Compound & Space group & System & Theory & Result \\
\hline
cubic PbSi5N8 & F-43m, no. 216 & at the lattice parameters of GeSi5N8 & DFT-PBEsol & average nearest-neighbor distance 1.812 Å; ⟨d⟩ from the Pb site to its 4 NNs 1.962 Å \\
tetragonal perovskite BaTiO3 & - & (100) plane strained biaxially by +1.5%, remaining dimensions unchanged & DFT-PBEsol & average nearest-neighbor distance 2.090 Å; min. O–1NN distance 1.831 Å; largest O–ligand distance in the first coordination shell 2.015 Å \\
CaMgZn4As4 & P2/m & +2.25% shear strain between [100] and [010] & DFT-PBEsol & average nearest-neighbor distance 2.559 Å; min. As–1NN distance 2.472 Å; largest As–ligand distance in the first coordination shell 2.966 Å \\
monoclinic ordered Mg0.25Zn0.75O & Cm, no. 8 & +3.6% [010]/[100] shear strain & DFT-r2SCAN & average nearest-neighbor distance 1.967 Å; min. Zn–1NN distance 1.970 Å; largest Zn–ligand distance in the first coordination shell 1.995 Å \\
tetragonal ordered BaZr0.5Hf0.5O3 & P4/mmm, no. 123 & at the lattice parameters of Pb2ZrHfO6 & DFT-PBE & average nearest-neighbor distance 2.258 Å; ⟨d⟩ from the Ba site to its 12 NNs 2.953 Å \\
rhombohedral Y3AlO6 & R3, no. 146 & (0001) plane strained biaxially by +1.6%, remaining dimensions unchanged & DFT-PBEsol & average nearest-neighbor distance 2.058 Å; min. O–1NN distance 1.966 Å; largest O–ligand distance in the first coordination shell 2.357 Å \\
orthorhombic Zr2NTe & Pmm2, no. 25 & (100) plane strained biaxially by +3%, remaining dimensions unchanged & DFT-PBE & average nearest-neighbor distance 2.557 Å; min. Zr–1NN distance 2.371 Å; largest Zr–ligand distance in the first coordination shell 2.522 Å \\
hexagonal TiSiC2 & P6_3mc, no. 186 & (0001) plane strained biaxially by +2%, remaining dimensions unchanged & DFT-PBE & average nearest-neighbor distance 1.946 Å; min. C–1NN distance 1.898 Å; largest C–ligand distance in the first coordination shell 2.139 Å \\